Al4Ag4Y3 [Immm, No. 71] by r²SCAN → single-crystal elastic constant C11 90.3 GPa, single-crystal elastic constant C12 57.4 GPa, single-crystal elastic constant C13 65.4 GPa, single-crystal elastic constant C22 164 GPa, single-crystal elastic constant C23 49.5 GPa, single-crystal elastic constant C33 161 GPa
V2TaN [C2/m, No. 12] by r²SCAN → single-crystal elastic constant C44 93.0 GPa, single-crystal elastic constant C55 110 GPa, single-crystal elastic constant C66 112 GPa, single-crystal elastic constant C15 24.5 GPa, single-crystal elastic constant C25 -26.3 GPa, single-crystal elastic constant C35 8.4 GPa
double perovskite ReCoBa2O6 by r2SCAN+U → single-crystal elastic constant C11 195 GPa, single-crystal elastic constant C12 114 GPa, single-crystal elastic constant C44 85.2 GPa
Fe3Pd4Cu [P4/mmm] by r²SCAN → single-crystal elastic constant C11 278 GPa, single-crystal elastic constant C12 97.2 GPa, single-crystal elastic constant C13 152 GPa, single-crystal elastic constant C33 237 GPa, single-crystal elastic constant C44 91.2 GPa, single-crystal elastic constant C66 39.4 GPa
SrAs [P-62m] by r2SCAN+rVV10 → single-crystal elastic constant C11 79.6 GPa, single-crystal elastic constant C12 32.2 GPa, single-crystal elastic constant C13 24.8 GPa, single-crystal elastic constant C33 79.8 GPa, single-crystal elastic constant C44 30.4 GPa
TaCoTe2 [P2_1/c, No. 14] by r2SCAN+rVV10 → single-crystal elastic constant C11 50.9 GPa, single-crystal elastic constant C12 13.2 GPa, single-crystal elastic constant C13 32.2 GPa, single-crystal elastic constant C22 124 GPa, single-crystal elastic constant C23 22.4 GPa, single-crystal elastic constant C33 121 GPa
Cr2Nb2C3 [C2/m, No. 12] by r²SCAN → single-crystal elastic constant C46 -22.7 GPa
PtIrW2 [Pmm2, No. 25] by r²SCAN → single-crystal elastic constant C11 655 GPa, single-crystal elastic constant C12 183 GPa, single-crystal elastic constant C13 184 GPa, single-crystal elastic constant C22 676 GPa, single-crystal elastic constant C23 211 GPa, single-crystal elastic constant C33 597 GPa
Ga2Pd8Mg [C2/m, No. 12] by r²SCAN → single-crystal elastic constant C11 207 GPa, single-crystal elastic constant C12 138 GPa, single-crystal elastic constant C13 99.0 GPa, single-crystal elastic constant C22 209 GPa, single-crystal elastic constant C23 129 GPa, single-crystal elastic constant C33 232 GPa
La5SrP6 [C2/m, No. 12] by r2SCAN+rVV10 → single-crystal elastic constant C46 14.9 GPa
Tm4Ni2InGe4 [C2/m] by r²SCAN → single-crystal elastic constant C11 183 GPa, single-crystal elastic constant C12 68.8 GPa, single-crystal elastic constant C13 43.8 GPa, single-crystal elastic constant C22 181 GPa, single-crystal elastic constant C23 66.6 GPa, single-crystal elastic constant C33 190 GPa
Ce2Te4O11 [C2/c, No. 15] by r2SCAN+U → single-crystal elastic constant C11 136 GPa, single-crystal elastic constant C12 30.3 GPa, single-crystal elastic constant C13 32.8 GPa, single-crystal elastic constant C22 89.3 GPa, single-crystal elastic constant C23 39.1 GPa, single-crystal elastic constant C33 67.4 GPa